| crystal | symmetry | theory | remark | mixing energy relative to NaBaAgSnS₄ and NaBaAgSnTe₄ in the I4̄ structure [meV per atom] |
|---|---|---|---|---|
| SnAgBaNaTe₂S₂ | C2 | LDA | doubtful: it includes the strain energy of another functional's geometry | 22.12 |
| SnAgBaNaTe₃S | P1 | HSE06 | doubtful: it includes the strain energy of another functional's geometry | 15.05 |